DFT results

Compound	Space group	Case	Theory	Surface energy [J/m²]
As2 Ca1 Mn2	P-3m1	(11-21) face, Mn-terminated, with As beneath	r2SCAN meta-GGA	1.19
SmRu2Ge2	I4/mmm	(101) surface, ending in Ge over Ru	r2SCAN meta-GGA	1.96
S4 Sc2 Sr1	Pnma	(100) face, Sr-terminated, with S beneath	r2SCAN meta-GGA	0.70
Ga2 Hf1 Ru3	P-3m1	(10-10) face, terminated by half a layer of HfRu, with RuGa beneath	r2SCAN meta-GGA	2.53
Ba1 C2 Ca2 F2 O6	Cmcm	(111) face, O-terminated, with O and CaC beneath	r2SCAN meta-GGA	0.54
Hg1 Mg1 S2	P-4m2	(001) face, terminated by half a layer of Hg, with S beneath	r2SCAN meta-GGA	0.26
F2 Fe1 O2 Sb1	C2/c	(110) face, terminated by half a layer of F, with half a layer of Fe, F, half a layer of F and SbO beneath	r²SCAN+U	0.67
Co1 F6 Zn1	R-3	(01-12) face, F-terminated, with 2 F beneath	r²SCAN+U	0.37
LiCeP4O12	C2/c	(20-1) surface, ending in O over O and P	r²SCAN+U	0.80
Pd2 Si2 Sr1	I4/mmm	(101) face, terminated by half a layer of Sr, with Pd beneath	r2SCAN meta-GGA	1.09
Al5 Ba1 Ni2	Immm	(103) face, Ni-terminated, with BaAl5 beneath	r2SCAN meta-GGA	1.20
Cd2 Mg1 S3	Cmc21	(100) face, CdS-terminated, with MgS beneath	r2SCAN meta-GGA	0.46
Ba1 Cu2 S2	Pnma	(210) face, Cu-terminated, with Cu and Ba beneath	r2SCAN meta-GGA	0.52
monoclinic WO2	P21/c	(100) surface, ending in O over W	r²SCAN+U	1.56
O17 Sr5 Ta5	Pnnm	(100) face, terminated by half a layer of O, with Sr5Ta5O5 beneath	r2SCAN meta-GGA	1.29
Mo2 O7 Zn1	P21	(101) face, O-terminated, with O and Mo beneath	r2SCAN meta-GGA	0.26